Computed values

ZnAl2GeN4 (I-42m) was studied in r2SCAN+rVV10, where its shear modulus equals 116 GPa and its Young's modulus equals 293 GPa.

Gd₇Ni₈O₁₆Sb (No. 2) was studied in r²SCAN, where its volume equals 16 Å³ per atom.

Ga₇Sr₈ (No. 198) was studied in r²SCAN, where its density equals 4.10 g/cm³, its energy above competing phases equals -32 meV/atom, its cohesive energy equals 2.76 eV/atom and its states at Fermi level equals 0.15 per eV per atom.

ordered Sr₀.₂₅Ca₀.₇₅O (No. 221) was studied in r²SCAN, where its volume equals 15 Å³ per atom.

The (100) surface of BaGa2As2 (P21/c) was studied in r²SCAN, where its surface energy equals 0.5 J/m².

CaCu₃Mn₃O₁₂Ru (No. 148) was studied in r²SCAN, where its bulk modulus equals 200 GPa.

Ag₄AsIn₄Te₁₆Zn₇ (No. 82) was studied in HSEsol, where its theoretical band gap equals 0.0 eV.

Within r²SCAN, the (210) surface of Sr2GaN (Pnma) is found to have a surface energy of 0.6 J/m².